Relaxed structures from a DFT study of Ir on Si's site in SiC (F-43m)

They can include metastable forms and reference structures, such as a clean host or a free molecule. Learned potentials proposed many of the starting structures, and made any amorphous part.

A periodic cell (C108IrSi107, net moment 1 μB), relaxed in HSE06:
216
Lattice="0 13.0701 0 -13.0701 0 0 0 0 13.0701" pbc="T T T"
Si -8.717 0 0
Si -4.353 0 0
Ir 0 0 0
Si -6.535 2.178 0
Si -2.186 2.185 0.001
Si -8.711 4.359 0.001
Si -4.36 4.359 0
Si 0 4.353 0
Si -10.892 6.535 0
Si -6.535 6.535 0
Si -2.178 6.535 0
Si -8.711 8.71 0
Si -4.36 8.71 0.001
Si 0 8.717 0
Si -10.885 10.884 0.001
Si -6.535 10.892 0
C -7.626 1.089 1.088
C -3.265 1.088 1.093
C -9.797 3.273 1.094
C -5.446 3.268 1.089
C -1.088 3.264 1.093
C -11.981 5.444 1.088
C -7.623 5.447 1.089
C -3.269 5.446 1.089
C -9.802 7.624 1.089
C -5.447 7.623 1.089
C -1.089 7.626 1.088
C -11.982 9.806 1.093
C -7.624 9.801 1.089
C -3.273 9.797 1.094
C -9.806 11.982 1.093
C -5.444 11.981 1.088
C -11.935 1.135 1.192
C -1.136 11.934 1.192
Si -6.535 0 2.178
Si -2.193 0.012 2.217
Si -8.71 2.178 2.182
Si -4.358 2.18 2.179
Si -0.012 2.193 2.217
Si -10.892 4.36 2.182
Si -6.535 4.358 2.178
Si -2.18 4.358 2.179
Si -8.712 6.535 2.178
Si -4.358 6.534 2.178
Si 0 6.535 2.178
Si -10.89 8.712 2.179
Si -6.536 8.712 2.178
Si -2.178 8.71 2.182
Si -13.058 10.877 2.217
Si -8.712 10.89 2.179
Si -4.36 10.892 2.182
Si -10.877 13.058 2.217
C -9.786 1.091 3.285
C -5.448 1.09 3.267
C -1.095 1.095 3.293
C -11.979 3.284 3.285
C -7.623 3.269 3.268
C -3.269 3.269 3.27
C -9.801 5.447 3.268
C -5.447 5.446 3.267
C -1.091 5.447 3.267
C -11.98 7.622 3.267
C -7.624 7.623 3.267
C -3.27 7.622 3.268
C -9.801 9.801 3.27
C -5.448 9.8 3.268
C -1.091 9.785 3.285
C -11.975 11.975 3.293
C -7.623 11.979 3.267
C -3.285 11.979 3.285
Si -4.367 0.001 4.365
Si 0 0 4.368
Si -10.889 2.181 4.362
Si -6.535 2.18 4.357
Si -2.185 2.184 4.37
Si -8.712 4.358 4.356
Si -4.359 4.358 4.357
Si -0.001 4.367 4.365
Si -10.89 6.535 4.357
Si -6.535 6.535 4.356
Si -2.18 6.534 4.357
Si -8.712 8.711 4.357
Si -4.359 8.712 4.356
Si 0.001 8.703 4.365
Si -10.886 10.885 4.37
Si -6.536 10.89 4.357
Si -2.182 10.889 4.362
Si -8.703 13.069 4.365
C -11.979 1.091 5.449
C -7.619 1.09 5.448
C -9.799 3.271 5.447
C -5.447 3.269 5.446
C -7.624 5.446 5.446
C -3.27 5.447 5.446
C -11.98 5.451 5.448
C -9.801 7.623 5.446
C -5.447 7.623 5.446
C -1.091 7.618 5.448
C -7.623 9.8 5.446
C -3.271 9.799 5.447
C -5.452 11.979 5.448
C -1.092 11.978 5.449
C -3.274 1.091 5.451
C -1.091 3.274 5.451
C -11.979 9.796 5.451
C -9.796 11.979 5.451
Si -10.888 0 6.535
Si -6.535 0 6.535
Si -2.183 0 6.535
Si -8.709 2.181 6.533
Si -4.361 2.181 6.537
Si 0 2.182 6.535
Si -10.889 4.361 6.533
Si -6.535 4.358 6.535
Si -2.181 4.361 6.537
Si -8.712 6.535 6.535
Si -4.358 6.535 6.535
Si 0 6.535 6.535
Si -10.889 8.709 6.537
Si -6.535 8.712 6.535
Si -2.181 8.709 6.533
Si -8.709 10.889 6.537
Si -4.361 10.889 6.533
Si 0 10.887 6.535
C -9.796 1.091 7.619
C -5.452 1.09 7.622
C -1.092 1.091 7.621
C -11.979 3.274 7.619
C -7.623 3.269 7.624
C -3.271 3.271 7.623
C -9.801 5.447 7.624
C -5.447 5.446 7.624
C -1.091 5.451 7.622
C -11.98 7.618 7.622
C -7.624 7.623 7.624
C -3.27 7.623 7.624
C -9.799 9.799 7.623
C -5.447 9.8 7.624
C -1.091 9.796 7.619
C -11.979 11.978 7.621
C -7.619 11.979 7.622
C -3.274 11.979 7.619
Si -8.703 0.001 8.705
Si -4.367 -0.001 8.705
Si 0 0 8.702
Si -10.886 2.184 8.7
Si -6.536 2.18 8.713
Si -2.182 2.181 8.708
Si -8.712 4.358 8.713
Si -4.359 4.358 8.714
Si 0.001 4.367 8.705
Si -10.89 6.534 8.713
Si -6.535 6.535 8.714
Si -2.18 6.535 8.713
Si -8.712 8.712 8.714
Si -4.359 8.711 8.713
Si -0.001 8.703 8.705
Si -10.889 10.889 8.708
Si -6.535 10.89 8.713
Si -2.185 10.885 8.7
C -11.975 1.095 9.777
C -7.623 1.09 9.803
C -3.285 1.091 9.785
C -9.801 3.269 9.801
C -5.448 3.27 9.802
C -1.091 3.284 9.785
C -11.98 5.447 9.803
C -7.624 5.446 9.803
C -3.27 5.447 9.802
C -9.801 7.622 9.802
C -5.447 7.623 9.803
C -1.091 7.622 9.803
C -11.979 9.785 9.785
C -7.623 9.8 9.802
C -3.269 9.801 9.801
C -9.786 11.979 9.785
C -5.448 11.979 9.803
C -1.095 11.975 9.777
Si -10.877 0.012 10.854
Si -6.535 0 10.892
Si -13.058 2.193 10.854
Si -8.712 2.18 10.891
Si -4.36 2.178 10.888
Si -10.89 4.358 10.891
Si -6.536 4.358 10.892
Si -2.178 4.36 10.888
Si -8.712 6.534 10.892
Si -4.358 6.535 10.892
Si 0 6.535 10.892
Si -10.892 8.71 10.888
Si -6.535 8.712 10.892
Si -2.18 8.712 10.891
Si -8.71 10.892 10.888
Si -4.358 10.89 10.891
Si -0.012 10.877 10.854
Si -2.193 13.058 10.854
C -1.136 1.135 11.878
C -11.935 11.934 11.878
C -9.806 1.088 11.977
C -5.444 1.089 11.982
C -11.982 3.264 11.977
C -7.624 3.268 11.981
C -3.273 3.273 11.976
C -9.802 5.446 11.981
C -5.447 5.447 11.981
C -1.089 5.444 11.982
C -11.981 7.626 11.982
C -7.623 7.623 11.981
C -3.269 7.624 11.981
C -9.797 9.797 11.976
C -5.446 9.801 11.981
C -1.088 9.806 11.977
C -7.626 11.981 11.982
C -3.265 11.982 11.977
Si -10.885 2.185 13.069
Si -2.186 10.884 13.069

A periodic cell (C108IrSi107, charge +1), relaxed in HSE06:
216
Lattice="0 13.0701 0 -13.0701 0 0 0 0 13.0701" pbc="T T T"
C -12.029 1.137 1.041
C -9.754 11.933 1.041
C -7.617 1.092 1.086
C -3.268 1.089 1.089
C -9.799 3.275 1.086
C -5.444 3.27 1.089
C -1.099 3.277 1.085
C -11.981 5.446 1.089
C -7.622 5.448 1.089
C -3.27 5.448 1.088
C -9.802 7.624 1.089
C -5.444 7.622 1.088
C -1.092 7.622 1.089
C -11.984 9.795 1.086
C -7.615 9.793 1.085
C -3.27 9.8 1.089
C -5.446 11.981 1.089
C -1.096 11.978 1.086
Ir -10.892 0 2.178
Si -6.529 0 2.178
Si -2.185 0 2.178
Si -8.684 2.208 2.159
Si -4.357 2.18 2.178
Si -0.03 2.208 2.198
Si -10.892 4.363 2.178
Si -6.527 4.364 2.176
Si -2.186 4.364 2.181
Si -8.711 6.535 2.178
Si -4.357 6.535 2.178
Si -0.002 6.535 2.178
Si -10.892 8.707 2.178
Si -6.527 8.706 2.181
Si -2.186 8.706 2.176
Si -8.684 10.862 2.198
Si -4.357 10.89 2.178
Si -0.03 10.862 2.159
C -9.754 1.137 3.316
C -5.446 1.089 3.268
C -1.096 1.092 3.271
C -11.984 3.275 3.271
C -7.615 3.277 3.272
C -3.27 3.27 3.268
C -9.802 5.446 3.268
C -5.444 5.448 3.269
C -1.092 5.448 3.268
C -11.981 7.624 3.268
C -7.622 7.622 3.268
C -3.27 7.622 3.269
C -9.799 9.795 3.271
C -5.444 9.8 3.268
C -1.099 9.793 3.272
C -12.029 11.933 3.316
C -7.617 11.978 3.271
C -3.268 11.981 3.268
Si -4.357 0 4.359
Si -0.03 0.019 4.387
Si -10.911 2.208 4.387
Si -6.528 2.181 4.359
Si -2.188 2.185 4.363
Si -8.711 4.363 4.359
Si -4.357 4.359 4.359
Si -0.006 4.366 4.363
Si -10.892 6.535 4.359
Si -6.532 6.534 4.359
Si -2.181 6.536 4.359
Si -8.707 8.704 4.363
Si -4.356 8.711 4.359
Si -0.002 8.707 4.359
Si -10.872 10.862 4.387
Si -6.526 10.885 4.363
Si -2.185 10.889 4.359
Si -8.684 13.051 4.387
C -3.27 1.09 5.448
C -5.445 3.269 5.447
C -1.091 3.269 5.448
C -11.982 5.448 5.448
C -7.623 5.447 5.447
C -3.268 5.446 5.447
C -9.802 7.622 5.448
C -5.445 7.624 5.447
C -1.091 7.623 5.447
C -7.623 9.801 5.448
C -3.268 9.801 5.447
C -5.444 11.98 5.448
C -11.984 1.092 5.453
C -7.615 1.093 5.455
C -9.798 3.277 5.455
C -11.985 9.793 5.455
C -9.799 11.978 5.453
C -1.098 11.977 5.455
Si -10.892 0 6.541
Si -2.186 0.002 6.543
Si -8.711 2.181 6.542
Si -4.357 2.18 6.538
Si -0.006 2.185 6.544
Si -10.894 4.364 6.543
Si -6.534 4.358 6.537
Si -2.181 4.359 6.538
Si -8.711 6.534 6.538
Si -4.357 6.535 6.537
Si -0.002 6.536 6.538
Si -10.89 8.706 6.543
Si -6.533 8.711 6.538
Si -2.18 8.712 6.537
Si -8.707 10.885 6.544
Si -4.356 10.89 6.538
Si -0.002 10.889 6.542
Si -6.527 13.068 6.543
C -9.802 1.089 7.625
C -5.444 1.09 7.626
C -1.092 1.09 7.627
C -11.982 3.27 7.627
C -7.623 3.269 7.625
C -3.268 3.269 7.625
C -9.802 5.448 7.626
C -5.446 5.446 7.625
C -1.09 5.446 7.625
C -11.982 7.622 7.626
C -7.623 7.624 7.625
C -3.268 7.624 7.625
C -9.802 9.8 7.627
C -5.445 9.801 7.625
C -1.091 9.801 7.625
C -11.981 11.981 7.625
C -7.622 11.98 7.627
C -3.27 11.98 7.626
Si -8.711 0 8.713
Si -4.357 0 8.713
Si -0.002 0 8.713
Si -10.892 2.18 8.713
Si -6.532 2.18 8.713
Si -2.181 2.18 8.714
Si -8.711 4.359 8.713
Si -4.357 4.358 8.713
Si -0.002 4.359 8.714
Si -10.892 6.535 8.713
Si -6.534 6.535 8.713
Si -2.18 6.535 8.713
Si -8.711 8.711 8.714
Si -4.357 8.712 8.713
Si -0.002 8.711 8.713
Si -10.892 10.89 8.713
Si -6.532 10.89 8.714
Si -2.181 10.89 8.713
C -11.981 1.089 9.802
C -7.622 1.09 9.8
C -3.27 1.09 9.801
C -9.802 3.27 9.8
C -5.445 3.269 9.802
C -1.091 3.269 9.802
C -11.982 5.448 9.801
C -7.623 5.446 9.802
C -3.268 5.446 9.802
C -9.802 7.622 9.801
C -5.446 7.624 9.802
C -1.09 7.624 9.802
C -11.982 9.8 9.8
C -7.623 9.801 9.802
C -3.268 9.801 9.802
C -9.802 11.981 9.802
C -5.444 11.98 9.801
C -1.092 11.98 9.8
Si -10.892 0 10.886
Si -6.527 0.002 10.884
Si -8.707 2.185 10.882
Si -4.356 2.18 10.889
Si -0.002 2.181 10.885
Si -10.89 4.364 10.884
Si -6.533 4.359 10.889
Si -2.18 4.358 10.89
Si -8.711 6.536 10.889
Si -4.357 6.535 10.89
Si -0.002 6.534 10.889
Si -10.894 8.706 10.884
Si -6.534 8.712 10.89
Si -2.181 8.711 10.889
Si -8.711 10.889 10.885
Si -4.357 10.89 10.889
Si -0.006 10.885 10.882
Si -2.186 13.068 10.884
C -9.799 1.092 11.974
C -5.444 1.09 11.979
C -1.098 1.093 11.972
C -11.985 3.277 11.972
C -7.623 3.269 11.979
C -3.268 3.269 11.98
C -9.802 5.448 11.979
C -5.445 5.446 11.98
C -1.091 5.447 11.98
C -11.982 7.622 11.979
C -7.623 7.623 11.98
C -3.268 7.624 11.98
C -9.798 9.793 11.972
C -5.445 9.801 11.98
C -1.091 9.801 11.979
C -11.984 11.978 11.974
C -7.615 11.977 11.972
C -3.27 11.98 11.979
Si -8.684 0.019 13.04
Si -10.872 2.208 13.04
Si -10.911 10.862 13.04
Si -0.03 13.051 13.04
Si -4.357 0 13.068
Si -6.526 2.185 13.064
Si -2.185 2.181 13.068
Si -8.707 4.366 13.064
Si -4.356 4.359 13.068
Si -0.002 4.363 13.068
Si -10.892 6.535 13.068
Si -6.532 6.536 13.068
Si -2.181 6.534 13.068
Si -8.711 8.707 13.068
Si -4.357 8.711 13.068
Si -0.006 8.704 13.064
Si -6.528 10.889 13.068
Si -2.188 10.885 13.064

A periodic cell (C108IrSi107, charge +1), relaxed in HSE06:
216
Lattice="0 13.0701 0 -13.0701 0 0 0 0 13.0701" pbc="T T T"
Si -8.707 0 -0.001
Si -4.363 0 -0.001
Ir 0 0 -0.001
Si -6.535 2.18 -0.001
Si -2.208 2.208 0.019
Si -4.365 4.364 0.002
Si 0 4.363 -0.001
Si -10.89 6.535 -0.001
Si -6.535 6.535 -0.001
Si -2.18 6.535 -0.001
Si -8.706 8.705 0.002
Si 0 8.707 -0.001
Si -10.862 10.862 0.019
Si -6.535 10.89 -0.001
C -11.933 1.137 1.137
C -7.624 1.089 1.089
C -3.275 1.092 1.092
C -9.793 3.277 1.093
C -5.448 3.27 1.089
C -1.093 3.274 1.092
C -11.981 5.446 1.089
C -7.622 5.448 1.09
C -3.27 5.448 1.089
C -9.8 7.622 1.089
C -5.448 7.622 1.09
C -1.09 7.624 1.089
C -11.978 9.795 1.092
C -7.622 9.8 1.089
C -3.277 9.793 1.093
C -1.137 11.933 1.137
C -9.796 11.977 1.092
C -5.446 11.98 1.089
Si -6.535 0 2.18
Si -2.208 0.019 2.207
Si -8.707 2.18 2.18
Si -4.366 2.184 2.184
Si -0.02 2.208 2.207
Si -10.89 4.363 2.18
Si -6.536 4.359 2.18
Si -2.185 4.366 2.184
Si -8.711 6.534 2.18
Si -4.359 6.535 2.18
Si 0 6.535 2.18
Si -10.886 8.704 2.184
Si -6.535 8.711 2.18
Si -2.181 8.707 2.18
Si -13.051 10.862 2.207
Si -8.704 10.885 2.184
Si -4.363 10.889 2.18
Si -10.862 13.05 2.208
C -9.793 1.093 3.276
C -5.448 1.09 3.269
C -1.093 1.092 3.274
C -11.977 3.277 3.276
C -7.623 3.269 3.268
C -3.269 3.269 3.268
C -9.801 5.447 3.268
C -5.446 5.446 3.268
C -1.09 5.448 3.269
C -11.98 7.622 3.269
C -7.624 7.623 3.268
C -3.269 7.623 3.268
C -9.801 9.801 3.268
C -5.447 9.801 3.268
C -1.093 9.793 3.276
C -11.978 11.977 3.274
C -7.622 11.98 3.269
C -3.277 11.977 3.276
Si -4.365 0.002 4.364
Si 0 0 4.362
Si -10.89 2.18 4.363
Si -6.536 2.18 4.359
Si -2.185 2.184 4.365
Si -8.712 4.358 4.357
Si -4.359 4.359 4.359
Si -0.002 4.364 4.364
Si -10.89 6.534 4.359
Si -6.535 6.535 4.357
Si -2.181 6.535 4.359
Si -13.068 8.705 4.364
Si -8.711 8.711 4.359
Si -4.358 8.712 4.357
Si -10.886 10.885 4.365
Si -6.535 10.889 4.359
Si -2.181 10.889 4.363
Si -8.706 13.068 4.364
C -11.981 1.089 5.445
C -7.622 1.09 5.447
C -3.27 1.09 5.447
C -9.801 3.269 5.446
C -5.446 3.268 5.446
C -1.09 3.27 5.447
C -11.98 5.448 5.447
C -7.624 5.446 5.445
C -3.269 5.446 5.446
C -9.802 7.623 5.446
C -5.446 7.624 5.445
C -1.09 7.622 5.447
C -11.98 9.8 5.447
C -7.624 9.801 5.446
C -3.269 9.801 5.446
C -9.8 11.98 5.447
C -5.448 11.98 5.447
C -1.09 11.98 5.445
Si -10.89 0 6.534
Si -6.535 0 6.534
Si -2.18 0 6.534
Si -8.711 2.18 6.534
Si -4.359 2.18 6.535
Si 0 2.18 6.534
Si -10.89 4.359 6.534
Si -6.535 4.358 6.534
Si -2.181 4.359 6.535
Si -8.712 6.535 6.534
Si -4.358 6.535 6.534
Si 0 6.535 6.534
Si -10.89 8.711 6.535
Si -6.535 8.712 6.534
Si -2.181 8.711 6.534
Si -8.711 10.889 6.535
Si -4.359 10.889 6.534
Si 0 10.89 6.534
C -9.8 1.09 7.621
C -5.448 1.09 7.621
C -1.09 1.089 7.623
C -11.98 3.27 7.621
C -7.624 3.268 7.623
C -3.269 3.269 7.623
C -9.802 5.446 7.623
C -5.446 5.446 7.623
C -1.09 5.448 7.621
C -11.98 7.622 7.621
C -7.624 7.624 7.623
C -3.269 7.624 7.623
C -9.801 9.801 7.623
C -5.446 9.801 7.623
C -1.09 9.8 7.621
C -11.981 11.98 7.623
C -7.622 11.98 7.621
C -3.27 11.98 7.621
Si -8.706 0.002 8.705
Si 0 0 8.707
Si -10.886 2.184 8.703
Si -6.535 2.18 8.71
Si -2.181 2.18 8.706
Si -13.068 4.364 8.705
Si -8.711 4.359 8.71
Si -4.358 4.358 8.711
Si -10.89 6.535 8.71
Si -6.535 6.535 8.711
Si -2.181 6.534 8.71
Si -8.712 8.712 8.711
Si -4.359 8.711 8.71
Si -0.002 8.705 8.705
Si -10.889 10.889 8.706
Si -6.536 10.889 8.71
Si -2.185 10.885 8.703
Si -4.365 13.068 8.705
C -11.978 1.092 9.795
C -7.622 1.09 9.8
C -3.277 1.093 9.793
C -9.801 3.269 9.8
C -5.447 3.269 9.8
C -1.093 3.277 9.793
C -11.98 5.448 9.8
C -7.624 5.446 9.801
C -3.269 5.447 9.8
C -9.801 7.623 9.8
C -5.446 7.624 9.801
C -1.09 7.622 9.8
C -11.977 9.793 9.793
C -7.623 9.801 9.8
C -3.269 9.801 9.8
C -9.793 11.977 9.793
C -5.448 11.98 9.8
C -1.092 11.977 9.795
Si -10.862 0.019 10.861
Si -6.535 0 10.889
Si -13.051 2.208 10.861
Si -8.704 2.184 10.885
Si -4.363 2.18 10.889
Si -10.886 4.366 10.885
Si -6.535 4.359 10.889
Si -2.181 4.363 10.889
Si -8.711 6.535 10.889
Si -4.359 6.534 10.889
Si 0 6.535 10.889
Si -10.889 8.707 10.889
Si -6.536 8.711 10.889
Si -2.185 8.704 10.885
Si -8.707 10.889 10.889
Si -4.366 10.885 10.885
Si -0.02 10.862 10.861
Si -2.208 13.05 10.861
C -1.138 1.137 11.932
C -11.933 11.932 11.932
C -9.796 1.092 11.977
C -5.446 1.089 11.98
C -11.978 3.274 11.977
C -7.622 3.27 11.98
C -3.277 3.277 11.976
C -9.8 5.448 11.98
C -5.448 5.448 11.979
C -1.09 5.446 11.98
C -11.981 7.624 11.98
C -7.622 7.622 11.979
C -3.27 7.622 11.98
C -9.793 9.793 11.976
C -5.448 9.8 11.98
C -1.092 9.795 11.977
C -7.624 11.98 11.98
C -3.275 11.977 11.977
Si -10.862 2.208 13.05
Si -2.208 10.862 13.05
Si -8.706 4.364 13.067
Si -4.365 8.705 13.067
